{"formula": "BiSbO4", "sg": "I4_1/a", "xc": "DFT (r2SCAN)", "direction-averaged hole mass m_h (harmonic mean) [mₑ]": 1.426}
{"formula": "HfTa4C4", "sg": "I4/m", "xc": "vdW-DF-cx", "remark": "doubtful: it includes the strain energy of another functional's geometry", "ΔH_f [eV/atom]": -0.78}